DFT results

Rb₂Ag₂HfTe₄ (space group C222)
functional: r²SCAN+rVV10
energy separation between the two highest valence bands: 0.59 eV

Fr₃NbTeS₃ (space group R3m)
functional: r²SCAN+rVV10
energy separation between the two highest valence bands: 0.00 eV

monoclinic disodium carbonate
functional: r²SCAN
energy separation between the two highest valence bands: 0.03 eV

KLiTiO3 (space group Cmcm)
functional: r²SCAN
energy separation between the two highest valence bands: 0.00 eV

boron subphosphide (B₆P) (space group R-3m)
functional: r²SCAN
energy separation between the two highest valence bands: 0.00 eV

Ag₃Cl₂F (space group I4/mmm)
functional: r²SCAN
energy separation between the two highest valence bands: 0.01 eV

Cs₂SiSe₃ (space group C2/m)
functional: r²SCAN+rVV10
energy separation between the two highest valence bands: 0.00 eV

RbPbRhF₆ (space group Imma)
functional: r²SCAN
energy separation between the two highest valence bands: 0.10 eV